Calculated properties

According to r2SCAN+rVV10, Bi3SbS6 (#11) has a compression modulus of 34 GPa.

According to r2SCAN+rVV10, AgZnAlTe3 (Cm) has a compression modulus of 50 GPa.